Calculated properties

reaction Me-amd* → CH3NC(CH3)NCH2* + H* on Ni/Si-terminated NiSi(111), Me-amd: N,N'-dimethylacetamidinate / rev-vdW-DF2 / TS C···H distance (bond cleavage) 2.92 Å / modulus of the imaginary harmonic frequency of the transition structure on a rigid slab 496 cm^-1 / net QTAIM charge on the adsorbate in the transition state -2.08 e / ZPE difference between transition state and initial state -0.22 eV
CH3OH* → CH2OH* + H* on C49 TiSi2(021) (Si-terminated, a < c < b setting) / rev-vdW-DF2 / TS C···H distance (bond cleavage) 1.63 Å / modulus of the imaginary harmonic frequency of the transition structure on a rigid slab 860 cm^-1 / net QTAIM charge on the adsorbate in the transition state -0.76 e / ZPE difference between transition state and initial state -0.18 eV
the reaction CH3C(O)2CHC(CH3)O* → CH3C(O)2CHC(CH2)O* + H* on Mo(111) / rev-vdW-DF2 / TS C···H distance (bond cleavage) 1.48 Å / modulus of the imaginary harmonic frequency of the transition structure on a rigid slab 935 cm^-1 / net QTAIM charge on the adsorbate in the transition state -2.15 e / ZPE difference between transition state and initial state -0.11 eV
the reaction CH3CH(CH3)CH(CH3)CH3* → CH3CH(CH3)C(CH3)CH3* + H* on Ru(10-11) / rev-vdW-DF2 / TS C···H distance (bond cleavage) 1.55 Å / modulus of the imaginary harmonic frequency of the transition structure on a rigid slab 903 cm^-1 / net QTAIM charge on the adsorbate in the transition state -0.12 e / ZPE difference between transition state and initial state -0.15 eV
CH3NCH2* dissociation to CH3NCH* + H* on Ni-terminated δ-Ni2Si(100) (cell axes ordered b < a < c) / rev-vdW-DF2 / TS C···H distance (bond cleavage) 1.54 Å / modulus of the imaginary harmonic frequency of the transition structure on a rigid slab 833 cm^-1 / net QTAIM charge on the adsorbate in the transition state -0.27 e / ZPE difference between transition state and initial state -0.16 eV
CH2CHCH2* + O* -> CH2CHCH* + OH* on Ni (111) / rev-vdW-DF2 / TS C···H distance (bond cleavage) 1.44 Å / H···O distance in the TS geometry (bond making) 1.28 Å / modulus of the imaginary harmonic frequency of the transition structure on a rigid slab 1570 cm^-1 / net QTAIM charge on the adsorbate in the transition state -1.16 e / ZPE difference between transition state and initial state -0.14 eV
CH3NCH2O* + O* -> CH3NCHO* + OH* on Cu (111) / rev-vdW-DF2 / TS C···H distance (bond cleavage) 1.23 Å / H···O distance in the TS geometry (bond making) 1.51 Å / modulus of the imaginary harmonic frequency of the transition structure on a rigid slab 946 cm^-1 / net QTAIM charge on the adsorbate in the transition state -1.52 e / ZPE difference between transition state and initial state -0.14 eV
dissociation of adsorbed CH3CHCHCH2 into adsorbed CH2CHCHCH2 and H on Rh(111) / rev-vdW-DF2 / TS C···H distance (bond cleavage) 1.34 Å / modulus of the imaginary harmonic frequency of the transition structure on a rigid slab 423 cm^-1 / net QTAIM charge on the adsorbate in the transition state -0.02 e / ZPE difference between transition state and initial state -0.12 eV
reaction W(Cp)* → W(cyclo[CCHCHCHCH])* + H* on W(110) / rev-vdW-DF2 / TS C···H distance (bond cleavage) 1.55 Å / modulus of the imaginary harmonic frequency of the transition structure on a rigid slab 1014 cm^-1 / net QTAIM charge on the adsorbate in the transition state -0.37 e / ZPE difference between transition state and initial state -0.19 eV
dissociation of adsorbed CH2CHCHCHO into adsorbed CH2CHCHCO and H on Ir(211) / rev-vdW-DF2 / TS C···H distance (bond cleavage) 1.34 Å / modulus of the imaginary harmonic frequency of the transition structure on a rigid slab 110 cm^-1 / net QTAIM charge on the adsorbate in the transition state -0.22 e / ZPE difference between transition state and initial state -0.13 eV
surface reaction cyclo[CH2CHCHCHCH2CHCHCH]* → cyclo[CH2CHCHCHCHCHCHCH]* + H* on a θ-CuAl2(001) surface terminated by Al / rev-vdW-DF2 / TS C···H distance (bond cleavage) 1.61 Å / modulus of the imaginary harmonic frequency of the transition structure on a rigid slab 923 cm^-1 / net QTAIM charge on the adsorbate in the transition state -1.72 e / ZPE difference between transition state and initial state -0.17 eV
the reaction CH3NHCHCH2* → CH3NHCHCH* + H* on Co/Si-terminated CoSi(100) / rev-vdW-DF2 / TS C···H distance (bond cleavage) 1.66 Å / modulus of the imaginary harmonic frequency of the transition structure on a rigid slab 592 cm^-1 / net QTAIM charge on the adsorbate in the transition state -0.31 e / ZPE difference between transition state and initial state -0.17 eV
*CH3NH2 → *CH2NH2 + *H on RuAl(100) (Al-terminated) / rev-vdW-DF2 / TS C···H distance (bond cleavage) 1.47 Å / modulus of the imaginary harmonic frequency of the transition structure on a rigid slab 1337 cm^-1 / net QTAIM charge on the adsorbate in the transition state -0.64 e / ZPE difference between transition state and initial state -0.18 eV
CH3N(C)CHCN(CH2)CH3* + O* -> CH3N(C)CHCN(CH)CH3* + OH* on Co (0001) / rev-vdW-DF2 / TS C···H distance (bond cleavage) 1.44 Å / H···O distance in the TS geometry (bond making) 1.26 Å / modulus of the imaginary harmonic frequency of the transition structure on a rigid slab 1512 cm^-1 / net QTAIM charge on the adsorbate in the transition state -1.63 e / ZPE difference between transition state and initial state -0.14 eV
decomposition of CH3CCH* to CH3CC* + H* on the Al/Ni termination of NiAl(110) in the presence of preadsorbed aluminum (12.8 atoms/nm²), 0.94 nm² cell / rev-vdW-DF2 / TS C···H distance (bond cleavage) 1.71 Å / modulus of the imaginary harmonic frequency of the transition structure on a rigid slab 953 cm^-1 / ZPE difference between transition state and initial state -0.16 eV
the reaction cyclo[CH2CH2CH2CH2CH]* → cyclo[CH2CH2CH2CHCH]* + H* on Al/Ir-terminated IrAl(110) / rev-vdW-DF2 / TS C···H distance (bond cleavage) 1.58 Å / modulus of the imaginary harmonic frequency of the transition structure on a rigid slab 681 cm^-1 / net QTAIM charge on the adsorbate in the transition state -0.17 e / ZPE difference between transition state and initial state -0.14 eV
*CH2N → *HCN + *H on Mo5Si3(110) (Si-terminated) / rev-vdW-DF2 (remark: the barrier may be too low, as DFT didn't follow the whole path) / TS C···H distance (bond cleavage) 1.90 Å / modulus of the imaginary harmonic frequency of the transition structure on a rigid slab 491 cm^-1 / net QTAIM charge on the adsorbate in the transition state -1.49 e / ZPE difference between transition state and initial state -0.17 eV
the reaction CHNH2* → CNH2* + H* on Si-terminated PtSi(011) (axes b < a < c) / rev-vdW-DF2 / TS C···H distance (bond cleavage) 1.64 Å / modulus of the imaginary harmonic frequency of the transition structure on a rigid slab 1012 cm^-1 / net QTAIM charge on the adsorbate in the transition state -0.88 e / ZPE difference between transition state and initial state -0.17 eV
CH3CH2CH2CH3_ads → CH3CH2CH2CH2_ads + H_ads on silicon-terminated tetragonal WSi2(112) / rev-vdW-DF2 / TS C···H distance (bond cleavage) 1.49 Å / modulus of the imaginary harmonic frequency of the transition structure on a rigid slab 1290 cm^-1 / net QTAIM charge on the adsorbate in the transition state -0.41 e / ZPE difference between transition state and initial state -0.15 eV
*CH3CH2CH → *CH3CH2C + *H on TaSi2(10-12) (Si-terminated) / rev-vdW-DF2 / TS C···H distance (bond cleavage) 1.54 Å / modulus of the imaginary harmonic frequency of the transition structure on a rigid slab 933 cm^-1 / net QTAIM charge on the adsorbate in the transition state -1.41 e / ZPE difference between transition state and initial state -0.14 eV
splitting of the cyclic adsorbate CH2CH2CHCHCH into adsorbed CpH and one hydrogen adatom on the silicon-terminated (111) facet of CoSi2 / rev-vdW-DF2 / TS C···H distance (bond cleavage) 1.75 Å / modulus of the imaginary harmonic frequency of the transition structure on a rigid slab 450 cm^-1 / net QTAIM charge on the adsorbate in the transition state -0.30 e / ZPE difference between transition state and initial state -0.19 eV
the reaction CH2OH* → CHOH* + H* on Al/Sc-terminated Al3Sc(111) / rev-vdW-DF2 / TS C···H distance (bond cleavage) 1.66 Å / modulus of the imaginary harmonic frequency of the transition structure on a rigid slab 1082 cm^-1 / net QTAIM charge on the adsorbate in the transition state -1.42 e / ZPE difference between transition state and initial state -0.17 eV
the reaction N(CH3)2* → CH3NCH2* + H* on Si-terminated hexagonal MoSi2(10-11) / rev-vdW-DF2 / TS C···H distance (bond cleavage) 1.63 Å / modulus of the imaginary harmonic frequency of the transition structure on a rigid slab 578 cm^-1 / net QTAIM charge on the adsorbate in the transition state -0.77 e / ZPE difference between transition state and initial state -0.17 eV